## the aqueous equilibrium [Mo(OH)4(H2O)2] + C2H2O4 ⇌ [Mo(C2O4)(OH)2(H2O)2] + 2 H2O, ligand, in any protonation state: oxalate
PBE0-D3(BJ)/SMD//B3LYP-D4 with no outer waters results
remark: not checked against measurements, and ωB97M-V/SMD's mean absolute error on binding constants is 9.3 log units
log_10 K (25 °C): 15.0

## a-Nb2O5, reaction Nb-O + HCl → Nb-Cl + H-O of one molecule with one Nb-O bond, at one 1.79 Å bond picked for a low transition state, with the attacked Nb bonded to 6 O, and the leaving O to 2 Nb at an angle of 144° to the bond, in the product
r²SCAN+rVV10 results
remark: a learned potential made the glass; other bonds change too; the molecule falls apart with no barrier; the attacked bond doesn't fully break
r(Nb_attacked–O_leaving): 2.06 Å
distance of the molecule's chlorine atom from the attacked niobium atom: 2.67 Å
Cl–H distance (Cl from the molecule, H the transferred atom): 3.28 Å
internuclear distance r from the migrating H to the leaving-group O: 0.98 Å

## cubic cobalt disilicide in Fm-3m, cubic, B bound to the Co vacancy, B next to 8 Si, including the vacancy's formation, B taken from α-rhombohedral B, removed Co referred to the pure element
r²SCAN results
remark: not checked against measurements
energy of solution ΔE_sol (ZPE not included): 1.40 eV

## second intermediate in the aqueous cleavage of the Si-Si bond of Si(OH)3-Si(SiH3)2GeH3 (a cluster model of SiGe) by HF2⁻, 3 further explicit waters, etchant at 1 mol/L, associative path; at this point: with the bond broken and a new group on the center
ωB97M-V/SMD//B3LYP-D4 results
IAO charge on the central Si atom: 1.99 e
IAO charge on the leaving Si: -0.51 e
Wiberg bond index of the newly formed Si–F bond: 0.62

## a-Si3N4 surface at coverages of 4.3 nm⁻² for NH2 and 4.3 nm⁻² for NH, etch step (*N)2Si(OH)2 + H2O(g) → (*N)Si(OH)3 + *NH (H2O breaking the Si-N back bond, with a neighbouring group of the surface as the proton's relay; once the site has reacted with 1 H2O), at the Si that starts bonded to O at 1.65, O at 1.66, N at 1.74 and N at 1.74 Å, whose 1.74 Å bond breaks, 1.16 nm² cell
transition-state theory on HSE06-D3(BJ)//r²SCAN+rVV10 results
remark: r2SCAN+rVV10 missed its lab check on barriers; its edge-sharing tetrahedra may be unusually reactive; one patch of a glass that a learned potential made; one site of one small amorphous model; the surface is metastable, as it has a lower form
decadic logarithm of the barrier-crossing frequency per vacant site in s⁻¹ from the gas at 1 Torr and 25 °C: -9.5
decadic logarithm of the barrier-crossing frequency per vacant site in s⁻¹ from the gas at 1 Torr and 250 °C: -4.2
decadic logarithm of the barrier-crossing frequency per vacant site in s⁻¹ from the gas at 1 Torr and 600 °C: -1.3
log10 of the rate constant in s⁻¹ for reaction from the adsorbed state at 25 °C: -9.5
log10 of the rate constant in s⁻¹ for reaction from the adsorbed state at 250 °C: 0.5
log10 of the rate constant in s⁻¹ for reaction from the adsorbed state at 600 °C: 5.8

## bare W(110), C atom (in C5H5; bonded to H and 2 C, and to W of the surface; C-C 1.47 to 1.48 Å, C-surface W 2.36 Å; one of 2 alike) of the adsorbed product of the step CoCp2 → Co(C5H5)* + C5H5*, coverage 0.88 per nm²
r²SCAN ΔSCF on r²SCAN+rVV10 geometries results
remark: its lab check passed, but had no case like this; the product may have lower forms
C 1s binding energy (referenced to the Fermi level, calibrated to one measured line): 284.21 eV

## N on O's site near the interface of monoclinic HfO2(001) on amorphous SiO2, 0.5 Å into the monoclinic HfO2 from interface 2, at a site bonded to 2 Hf + 1 Si, Fermi level at the VBM of monoclinic HfO2, against N2 molecules and O2 molecules
HISS results
remark: one site in one model; not checked against measurements
formation energy (q = +2): 2.28 eV
formation energy (q = +1): 3.80 eV
formation energy (q = 0): 5.19 eV
formation energy (q = -1): 8.01 eV

## TaN(10-11) surface reaction CH2OH* → HCHO* + H* (ε phase, N-terminated slab)
r²SCAN+rVV10//rev-vdW-DF2 results
remark: not checked against measurements
reaction energy at infinite separation of the adsorbed species: -1.93 eV

## wurtzite Al0.75Sc0.25N with Hf on 2.08% of the cation sites and C on 2.08% of the anion sites, stress-free, one quasi-random Al35Sc12HfCN47 cell, lowest unconstrained path found for polarization reversal in 48 formula units
HSE06 on r²SCAN+rVV10 geometries results
calculated bandgap energy (at the transition state): 3.80 eV

## non-crystalline In–Ga–Zn oxide with [In]:[Ga]:[Zn] = 1:2:1, O atom (bonded to 2 Ga; to 2 Ga and 1 Zn without the defect; 2.73 Å from the defect) at an O vacancy (charge +2; the missing O was bonded to 1 In, 1 Ga and 1 Zn; nearest metals In at 2.1 Å, Zn at 2.3 Å, Ga at 2.6 Å, Ga at 3.7 Å and Ga at 3.9 Å)
HSE06 on r²SCAN geometries results
remark: such values missed their lab check; a learned potential made the glass
¹⁷O NMR quadrupolar coupling parameter C_Q: -6.98 MHz

## H/diamond(111) (one H on each outermost C), band of the rock of CH3 bonded to N (the highest in wavenumber of 4 such; 3 modes per cell) at the reacting site after the step C-H* + Hf(NMe2)4 → C-Hf(NMe2)3* + HNMe2, 0.9 nm² cell
GGA-PBEsol results
remark: not checked against measurements; the product may have lower forms; rough, from few k-points
I_IR per cell (in-plane, x + y): 150 km/mol

## pristine (-111) facet of m-HfO2, O atom (bonded to C) of intact adsorbed CO, coverage 0.76 per nm²
r²SCAN+rVV10 results
oxygen–carbon bond length: 1.12 Å
Δz above the uppermost heavy atom of the adsorbate-free surface: 2.3 Å

## the reaction MoCl5(g) + 13/6 SiH3CH3(g) → MoSi2(s) + 1/6 SiCl3CH3(g) + 2 CH4(g) + 9/2 HCl(g)
ωB97M(2) with measured sublimation enthalpies and rev-vdW-DF2's formation energy of the solid results
remark: the same calculation in ωB97M-V missed its lab check
ΔH_298K for the reaction: -3.28 eV

## bare (0001)-oriented ruthenium surface, ordered monolayer of the phosphonic acid C12H27O3P (R-PO(OH)2 → RPO3H* + ½ H2, R = dodecyl), 4.54 molecules per nm², 2 per cell
BEEF-vdW on rev-vdW-DF2 geometries results
remark: this kind of calculation missed its lab check; such changes were mostly too negative
work function shift ΔΦ on coating: -2.47 eV

## amorphous In-Ga oxide (In:Ga = 1:2), Ga atom (neighbours O at 1.87, 1.94, 1.99, 2.02 and 2.07 Å; nearest metal Ga at 2.86 Å; 1.95 Å from the defect) at an O vacancy with one H 2.5 Å away (charge 0; as H on metal; the missing O was bonded to 1 In and 3 Ga; the metals nearest to the vacant site are Ga at 1.8 Å, Ga at 2.0 Å, Ga at 2.3 Å, In at 2.6 Å and Ga at 3.2 Å)
LAK on r²SCAN geometries results
remark: a learned potential made the glass; this form is never the stable one in HSE06
integrated s spin density within the atom's PAW sphere: 0.009 electrons
p-orbital spin population in the atom's PAW sphere: 0.014 electrons
spin-up minus spin-down d occupation in the atom's PAW sphere: 0.009 electrons

## Si(100)-(2×1):I with one I per dimer atom, etch step (*Si)2(*SiI)SiI + HF(g) → (*Si)2SiIF + *SiHI (HF breaking the Si-Si dimer bond), 1.18 nm² cell
HSE06-D3(BJ)//r²SCAN+rVV10 results
remark: r2SCAN+rVV10 missed its lab check on barriers; a higher saddle may lie on the way; a lower path may exist; includes the strain of a crowded layer
activation energy from the adsorbed state: 2.53 eV
TS energy relative to isolated reactants: 2.32 eV
reverse activation barrier: 1.99 eV

## gas-phase silyl group transfer between AlF3 and Si2Cl6 producing Al(SiCl3)F2 and SiCl3F
r²SCAN-D4//ωB97X-D3(BJ) results
remark: not checked against measurements
enthalpy change of the reaction at 298 K: 28.3 kJ/mol

## theta-aluminum oxide, hafnium-hafnium pair (Hf_Al–Hf_Al), charge +1, spin 1/2, on the Al site with 6 O at a mean 1.93 Å and the Al site with 6 O at a mean 1.93 Å, about Cs symmetry, nucleus: Al with 6 O at 1.84 to 2.01 Å, 3.01 Å from the atom with the most spin, mean of 2 alike
HSE06 results
remark: the isotropic part lacks core polarization
isotropic component of the aluminum-27 hyperfine interaction: 12.7 MHz
²⁷Al anisotropic hyperfine constant b (A∥ = a + 2b): 0.53 MHz

## antiparallel bilayer of CdI2-type PbBr2 with its upper layer shifted 5/12 of the cell's long diagonal from AbC CbA stacking, sites lettered from the bottom, anions in capitals, AbC AcB is at 1/3
r²SCAN+rVV10 results
remark: not checked against measurements
total energy relative to the AbC AcB stacking: 12.30 meV per unit cell
distance from the top atomic plane of the lower layer to the bottom atomic plane of the upper layer: 3.087 Å
electrostatic potential difference (vacuum above minus vacuum below): -22.0 mV

## cubic dysprosia in Ia-3, cubic, substitutional phosphorus impurity at the oxygen site
DD-RSH-CAM results
remark: an unsure finite-size correction; the host's gap may be too wide; this method missed its lab check; 4f levels left out
(+7/+5) level relative to the valence band maximum: 2.15 eV
(+7/+5) level's depth below the conduction band minimum: 4.57 eV

## reaction Al(CH3)2Cl2* + RuCl(CO)3* → Ru(CH3)Cl(CO)3* + Al(CH3)Cl2* on the Al/Ru-terminated RuAl(110) surface
optB88-vdW//rev-vdW-DF2 results
remark: this method puts whole depositions too far uphill; a bond is so stretched that an adsorbate may be little more than its pieces
reaction energy at infinite separation of the adsorbed species: -0.49 eV

## gas-phase reaction between SiH(CH3)3 and atomic F yielding SiH(CH2)(CH3)2 and HF by abstraction
ωB97M-V//ωB97X-D3(BJ) results
enthalpy change of the reaction at 298 K: -136.5 kJ/mol
Gibbs free energy of reaction at 100 °C and 1 bar: -148.8 kJ/mol
Gibbs free energy of reaction at 200 °C and 1 bar: -152.0 kJ/mol
Gibbs free energy of reaction at 300 °C and 1 bar: -155.3 kJ/mol
Gibbs free energy of reaction at 400 °C and 1 bar: -158.5 kJ/mol

## (110)-stacked superlattice of perovskite-structured BaTiO3 and BaZrO3, 2 and 2 cation planes in turn, stress-free, space group Pma2, pseudocubic axes a ≤ b
LDA results
remark: not checked against measurements
mean polar displacement Δ_Ti along a: 0.000 Å
average polar displacement of Ti along b: 0.000 Å
polar displacement parallel to c averaged over titanium sites: 0.179 Å

## Ge(111) whose top-layer Ge atoms each carry one Cl, removal of one surface atom as GeCl(g), 1.25 nm² cell
r²SCAN+rVV10 results
remark: not checked against measurements; an upper bound
removal energy of the most easily removed site found, with surface species providing any ligands: 4.72 eV